crystal, symmetry, system, functional, remark, result
Si, -, "complex formed by interstitial vanadium and an Au substitutional, charge +2, spin 1, about C2v symmetry", r2SCAN on HSE06 geometries, -, net spin on all the Au atoms -0.09 electrons; net spin on all the Si atoms 0.14 electrons; net spin on all the V atoms 1.95 electrons
amorphous In-Zn mixed oxide with a molar In-to-Zn ratio of 1:5, -, "O atom (neighbours Zn at 2.07 Å (which has 4 O), In at 2.11 Å (4 O), In at 2.12 Å (4 O), Zn at 2.23 Å (4 O); 2.32 Å from the defect) at an O vacancy (charge +2; the missing O was bonded to 3 In and 1 Zn; nearest metals In at 2.3 Å, In at 2.4 Å, In at 2.7 Å, Zn at 2.8 Å and Zn at 3.2 Å)", r2SCAN with half a core hole, such values missed their lab check; a learned potential made the glass, shift of the onset of the O K-edge absorption (relative to the same atom without the defect) -0.54 eV; shift of the centroid of the O K-edge absorption (relative to the same atom without the defect) -0.64 eV
amorphous Ga-Zn oxide (Ga:Zn = 1:2), -, "O atom (bonded to 2 Ga and 2 Zn; 3.61 Å from the defect) at an O vacancy holding two H (charge +2; as one H on metal and a hydroxyl; the missing O was bonded to 1 Ga and 3 Zn; nearest metals Ga at 1.7 Å, Zn at 2.3 Å, Zn at 2.8 Å, Zn at 3.0 Å and Zn at 3.4 Å)", HSE06 on r2SCAN geometries, such values missed their lab check; a learned potential made the glass, quadrupole coupling C_Q of ¹⁷O 1.52 MHz
ZnTe, F-43m, "interstitial H, net spin 0 μB at charge +1 and 1 μB at charge 0", HISS, one charge is never the lowest (negative U); such values missed their lab check, emission width at 0 K (hole capture at charge 0) 0.26 eV
wurtzite GaN, P63mc, "Ca on Ga's site next to Ge on Ga's site, charge +1, spin 1/2, about C1 symmetry, nucleus: Ga with 4 N at 1.92 to 1.98 Å, 1.98 Å from the atom with the most spin", r2SCAN on HSE06 geometries, the isotropic part lacks core polarization; in a test radical the isotropic part was over 25% off the all-electron value, isotropic ⁶⁹Ga hyperfine coupling a -83.8 MHz; axial ⁶⁹Ga hyperfine coupling b (A∥ = a + 2b) -2.26 MHz
vitreous SnO₂, -, "reaction Sn-O + HBr → Sn-Br + H-O of one molecule with one Sn-O bond, at one 2.06 Å bond picked as typical, with the attacked Sn bonded to 5 O, and the leaving O to 3 Sn at angles of 119° and 131° to the bond", rev-vdW-DF2 on r2SCAN+rVV10 geometries, the same calculation in r2SCAN+rVV10 missed its lab check on reaction energies; a learned potential made the glass; other bonds change too; the search is unsure in glasses with a metal; the molecule falls apart with no barrier, "reaction energy (from the free gas and the empty glass, negative if favourable) 2.90 eV"
ordered Hf₀.₅Zr₀.₅O₂, Pc, "complex formed by a substitutional Y impurity at the Zr site and a substitutional La impurity at the Zr site, polar orthorhombic phase, Hf and Zr in alternate (001) planes, charge 0", DFT-r2SCAN, such values missed their lab check, initial-state O 1s binding-energy shift from the perfect crystal (one atom 1.7 Å from the defect's centre) 2.63 eV; initial-state O 1s binding-energy shift from the perfect crystal (one atom 1.9 Å from the defect's centre) -0.12 eV; initial-state O 1s binding-energy shift from the perfect crystal (one atom 2.3 Å from the defect's centre) -0.30 eV; initial-state O 1s binding-energy shift from the perfect crystal (mean over 2 atoms 2.7 Å from the defect's centre) -0.14 eV; initial-state O 1s binding-energy shift from the perfect crystal (one atom 2.8 Å from the defect's centre) -0.32 eV; initial-state O 1s binding-energy shift from the perfect crystal (one atom 3.0 Å from the defect's centre) 2.92 eV
gaseous Co(C2H5)Cl, -, -, ωB97X-D3(BJ), -, dipole moment 2.92 D